{"formula": "Sn4PbSeTe4", "sg": "R3m", "xc": "DFT (r2SCAN)", "atomic volume [Å^3/atom]": 32.2}